Computed values

optB88-vdW//rev-vdW-DF2 gives the elementary step HCN* → CH* + N* on CH-precovered Ru(0001) (9.8 CH/nm²) (1.02 nm² surface supercell) (remark: the same calculation in rev-vdW-DF2 missed its lab check on clean surfaces' barriers; any barrier to entering the layer is left out) a transition-state energy relative to the gas-phase reactant of -0.41 eV. r2SCAN+rVV10//rev-vdW-DF2 gives the reaction N2H4* → NH2NH* + H* on Mo(110) precovered with 7.1 NH per nm² (1.12 nm² cell) (remark: the same calculation in rev-vdW-DF2 missed its lab check on clean surfaces' barriers; the layer has a lower arrangement that the search missed; the layer rearranges into a higher form than its reference, and a lower one may exist; the search may have missed a lower arrangement of the layer; any barrier to entering the layer is left out) a transition-state energy relative to the gas-phase reactant of -0.49 eV.